{"compound": "Ba4Ti3O10", "space_group": "Fmm2", "method": "r2SCAN meta-GGA", "largest linear electro-optic coefficient [pm/V]": 22.6, "largest product of the cubed refractive index and the Pockels coefficient [pm/V]": 244, "highest n³r normalized by the relative permittivity in the field direction [pm/V]": 8.05}
{"compound": "Ca3Al2Ge2", "space_group": "#71", "method": "r2SCAN + spin-orbit coupling", "remark": "The undoped crystal's own electrons and holes change the coefficient by 10 μV/K or more up to 10²¹ per cm³ at 300 K, up to 10²¹ at 600 K and up to 10²¹ at 900 K, and the second set's often at heavier doping and lower temperature too. Those values, of which some even have their sign reversed, hang on the overlap, and on giving electrons and holes the same relaxation time. r2SCAN can close a real gap. HSE06 gives these bands no gap", "intrinsic electrical conductivity divided by the relaxation time at room temperature [×10¹⁸ per Ω m s]": 140, "intrinsic electrical conductivity divided by the relaxation time at 600 K [×10¹⁸ per Ω m s]": 140, "intrinsic electrical conductivity divided by the relaxation time at 900 K [×10¹⁸ per Ω m s]": 140}
{"compound": "CaCoN", "space_group": "#131", "method": "r2SCAN+U and PBEsol+U", "electronic contribution to the dielectric constant": 11.4, "ionic part of the relative permittivity": 5.56, "refractive index (RI)": 3.38, "optical anisotropy Δn": 0.236, "below-gap reflectance": 0.295, "αe [Å³ per formula unit]": 8.55}
{"compound": "Sr6CaHf(BO3)6", "space_group": "#148", "method": "r2SCAN meta-GGA", "thermal pressure slope ∂Pth/∂T along a at room temperature [MPa/K]": 3.1, "b-axis thermal pressure coefficient at room temperature [MPa/K]": 3.1, "thermal pressure slope ∂Pth/∂T along c at room temperature [MPa/K]": 2.5}
{"compound": "Zn4InAs3", "space_group": "R-3m", "system": "electrons", "method": "r2SCAN + spin-orbit coupling", "remark": "The undoped crystal's own electrons and holes change the coefficient by 10 μV/K or more up to 10²¹ per cm³ at 300 K, up to 10²¹ at 600 K and up to 10²¹ at 900 K, and the second set's often at heavier doping and lower temperature too. Those values hang on the overlap, and on giving electrons and holes the same relaxation time. r2SCAN can close a real gap. HSE06 gives these bands no gap", "thermopower at 600 K for a doping level of 1e+18 cm⁻³ [uV/K]": -12, "thermopower at 600 K for a doping level of 1e+19 cm⁻³ [uV/K]": -12, "thermopower at 600 K for a doping level of 1e+20 cm⁻³ [uV/K]": -13, "thermopower at 600 K for a doping level of 1e+21 cm⁻³ [uV/K]": -20}
{"compound": "spinel magnesium orthogermanate", "method": "r2SCAN meta-GGA", "square root of the 1D mean-square displacement of O at 0 K [pm]": 5.0, "square root of the 1D mean-square displacement of O at room temperature [pm]": 6.5, "square root of the 1D mean-square displacement of Mg at 0 K [pm]": 4.7, "square root of the 1D mean-square displacement of Mg at room temperature [pm]": 6.5, "square root of the 1D mean-square displacement of Ge at 0 K [pm]": 3.2, "square root of the 1D mean-square displacement of Ge at room temperature [pm]": 5.2}
{"compound": "silver indium tungsten oxide", "space_group": "#13", "method": "HSE06 hybrid DFT", "electronic contribution to the dielectric constant": 4.48, "refractive index (RI)": 2.12, "optical anisotropy Δn": 0.108, "below-gap reflectance": 0.128, "αe [Å³ per formula unit]": 19.4}
{"compound": "In2SnTe", "space_group": "#122", "method": "HSE06 + spin-orbit coupling", "Sa (undoped, 300 K) [uV/K]": -256, "Sa (undoped, 600 K) [uV/K]": -140, "Sa (undoped, 900 K) [uV/K]": -110, "intrinsic Seebeck coefficient along the c axis at room temperature [uV/K]": -257, "intrinsic Seebeck coefficient along the c axis at 600 K [uV/K]": -139, "intrinsic Seebeck coefficient along the c axis at 900 K [uV/K]": -106}
{"compound": "Ba2LaAsO6", "space_group": "#225", "system": "at 600 K", "method": "r2SCAN meta-GGA", "Λ_median of heat-carrying phonons [nm]": 3.0, "median heat-carrier speed [km s⁻¹]": 2.6, "median lifetime of heat-carrying phonons [ps]": 1.7}
{"compound": "CaZn2N2", "space_group": "#164", "method": "r2SCAN + spin-orbit coupling", "undoped thermopower S at 600 K with relaxation time inversely proportional to the DOS [uV/K]": -936, "undoped thermopower S at 900 K with relaxation time inversely proportional to the DOS [uV/K]": -621}
{"compound": "monoclinic cobalt diarsenide", "method": "r2SCAN + spin-orbit coupling", "remark": "The undoped crystal's own electrons and holes change the coefficient by 10 μV/K or more up to 10¹⁸ per cm³ at 300 K, up to 10²⁰ at 600 K and up to 10²⁰ at 900 K, and the second set's often at heavier doping and lower temperature too. Those values, of which some even have their sign reversed, hang on the gap, and on giving electrons and holes the same relaxation time. r2SCAN usually makes a gap too narrow. HSE06 gives these bands a gap of 0.28 eV", "intrinsic electrical conductivity divided by the relaxation time at room temperature [×10¹⁸ per Ω m s]": 0.034, "intrinsic electrical conductivity divided by the relaxation time at 600 K [×10¹⁸ per Ω m s]": 1.2, "intrinsic electrical conductivity divided by the relaxation time at 900 K [×10¹⁸ per Ω m s]": 4.7}
{"compound": "Zn4Se3S", "space_group": "#215", "system": "at 600 K", "method": "r2SCAN meta-GGA", "phonon thermal conductivity [W/(m K)]": 7.3, "phonon thermal conductivity of the isotopically pure crystal [W/(m K)]": 7.4, "lattice thermal conductivity including grain-boundary scattering (100 nm grains) [W/(m K)]": 3.8, "phonon thermal diffusivity Dph [mm²/s]": 3.9, "isochoric heat capacity per unit volume [MJ/(m³ K)]": 1.86, "heat-capacity-weighted phonon–phonon linewidth in per cent of frequency": 3.4}